Computed values

HSE06 run on SrSeF6 (space group C2/m) (remark: doubtful) finished: harmonic average of the effective mass of holes over crystal directions = 1.307 m_e
PBEsol run on Mg2Cd2SeS3 (space group Imm2) finished: harmonic average of the effective mass of holes over crystal directions = 0.421 m_e, G_VRH = 41.93 GPa, E_VRH = 106.6 GPa, highest zone-center phonon frequency of the computed cell = 278.8 cm⁻¹, enthalpy of mixing ΔH_mix from the I41/amd end members MgCdS2 and MgCdSe2 = 10.31 meV/atom, Poisson's ratio (Hill) = 0.271
HSE06 run on MgCdZn2S4 (space group Cm) finished: harmonic average of the effective mass of holes over crystal directions = 0.513 m_e, G_VRH = 25.77 GPa, E_VRH = 68.45 GPa, highest zone-center phonon frequency of the computed cell = 350.3 cm⁻¹, enthalpy of mixing ΔH_mix from the Cm end members CdZnS2 and MgZnS2 = 1.040 meV/atom, Poisson's ratio (Hill) = 0.328
PBEsol run on Rb3VSe4 (space group I-43m) finished: harmonic average of the effective mass of holes over crystal directions = 1.073 m_e
EV93 run on Mg6Te5S (space group Pm) finished: harmonic average of the effective mass of holes over crystal directions = 0.609 m_e
PBEsol run on Cd6ZnS2Se5 (space group R3m) finished: harmonic average of the effective mass of holes over crystal directions = 0.194 m_e, G_VRH = 17.13 GPa, E_VRH = 46.61 GPa, single-crystal elastic constant C11 = 82.52 GPa, single-crystal elastic constant C12 = 43.00 GPa
TASK run on GaAlSb2 (space group P2/m) finished: harmonic average of the effective mass of holes over crystal directions = 0.177 m_e
r²SCAN+SOC run on Al2B4As3Sb3 (space group P3m1) finished: harmonic average of the effective mass of holes over crystal directions = 0.223 m_e
AM05 run on MgHgS2 (space group Pmc2_1) finished: harmonic average of the effective mass of holes over crystal directions = 0.492 m_e
HSEsol run on Pb3SnSe3Te (space group R3m) (remark: doubtful) finished: harmonic average of the effective mass of holes over crystal directions = 0.087 m_e
rev-vdW-DF2 run on Ti4Pt4Pb3Si (space group Amm2) finished: harmonic average of the effective mass of holes over crystal directions = 0.717 m_e
PBEsol run on PbTa2O6 (space group C2/m) finished: harmonic average of the effective mass of holes over crystal directions = 0.718 m_e, G_VRH = 47.49 GPa, E_VRH = 122.9 GPa, Poisson's ratio (Hill) = 0.294, polycrystalline longitudinal sound velocity = 4.422 km/s
r²SCAN+SOC run on Cd2Si2PSb3 (space group C2) finished: harmonic average of the effective mass of holes over crystal directions = 0.118 m_e
r²SCAN+rVV10 run on Mg3Zn3S2Te4 (space group P1) (remark: doubtful) finished: harmonic average of the effective mass of holes over crystal directions = 0.636 m_e
PBEsol run on LiZn2GaS4 (space group I-42m) finished: harmonic average of the effective mass of holes over crystal directions = 0.516 m_e, G_VRH = 28.15 GPa, E_VRH = 73.42 GPa, single-crystal elastic constant C11 = 85.05 GPa, single-crystal elastic constant C12 = 48.28 GPa
r2SCAN run on HgZn3SeS3 (space group Pmm2) finished: harmonic average of the effective mass of holes over crystal directions = 0.321 m_e, highest zone-center phonon frequency of the computed cell = 323.1 cm⁻¹
HISS run on CuAgHgI4 (space group I-4) finished: harmonic average of the effective mass of holes over crystal directions = 0.537 m_e, G_VRH = 6.97 GPa, E_VRH = 17.72 GPa, highest zone-center phonon frequency of the computed cell = 130.5 cm⁻¹, enthalpy of mixing ΔH_mix from the I-42m end members Ag2HgI4 and Cu2HgI4 = 0.143 meV/atom, Poisson's ratio (Hill) = 0.271
SOGGA run on Fr2Li3I2Br3 (space group C2/m) finished: harmonic average of the effective mass of holes over crystal directions = 0.970 m_e
r2SCAN run on GaAl3B2P6 (space group P3m1) finished: harmonic average of the effective mass of holes over crystal directions = 0.371 m_e
PBEsol+U+SOC run on CrAlF6 (space group R-3) finished: harmonic average of the effective mass of holes over crystal directions = 3.413 m_e, maximum local spin moment = 2.931 μB, largest orbital moment magnitude on any atom = 0.046 μB
LDA run on Ca3La4O9 (space group R32) finished: harmonic average of the effective mass of holes over crystal directions = 2.742 m_e
WC run on MgGeSb2O8 (space group C2/m) (remark: doubtful) finished: harmonic average of the effective mass of holes over crystal directions = 1.228 m_e
r²SCAN+D3(BJ) run on Ba4SbI2Cl3 (space group Cm) finished: harmonic average of the effective mass of holes over crystal directions = 0.695 m_e
r²SCAN+D3(BJ)-ATM run on Ti3TeO5 (space group P31m) finished: harmonic average of the effective mass of holes over crystal directions = 2.185 m_e
r2SCAN run on BaGa2O4 (space group P6_322) (remark: doubtful) finished: harmonic average of the effective mass of holes over crystal directions = 0.991 m_e
rVV10 run on Pt4Se3S5 (space group Pm) (remark: doubtful: the gap is so narrow that the bands may be inverted) finished: harmonic average of the effective mass of holes over crystal directions = 0.876 m_e
PBEsol run on Mn2OSe (space group Fdd2) (remark: doubtful: it relaxed to a cell whose proportions differ from the given one's by over 8%) finished: harmonic average of the effective mass of holes over crystal directions = 1.009 m_e, maximum local spin moment = 3.513 μB
optB88-vdW run on NaLiSrBr4 (space group Cm) finished: harmonic average of the effective mass of holes over crystal directions = 1.671 m_e, highest zone-center phonon frequency of the computed cell = 261.8 cm⁻¹
PBEsol run on LaTlS2 (space group R3m) finished: harmonic average of the effective mass of holes over crystal directions = 0.426 m_e, G_VRH = 17.42 GPa, E_VRH = 45.91 GPa, single-crystal elastic constant C11 = 74.50 GPa, single-crystal elastic constant C12 = 33.30 GPa
LAK run on Sr4PBiO (space group I4mm) (remark: doubtful) finished: harmonic average of the effective mass of holes over crystal directions = 0.364 m_e
TASK run on Ag2Al2STe3 (space group C2) finished: harmonic average of the effective mass of holes over crystal directions = 0.425 m_e
HLE17 run on B4P2AsSb (space group P-4m2) finished: harmonic average of the effective mass of holes over crystal directions = 0.283 m_e